First-principles data

## Ba2Mg2Al in C2/m
LDA results
volume: 32.4 Å³ per atom

## BaMgPd2 in R-3m
HSE06 results
bulk modulus: 41 GPa

## CsRbCd2P2 in P4mm
PBEsol0+SOC results
remark: without LO-TO splitting
highest zone-center phonon: 260 cm⁻¹

## PdNiCu4 in P4/mmm
LDA results
computed band gap: 0.00 eV